Simulation summary

1. MgV2O6(001)/Te(10-10) interface: r²SCAN+rVV10 with HSE06 band edges valence offset (film less substrate) -3.26 eV, conduction offset (film less substrate) 0.31 eV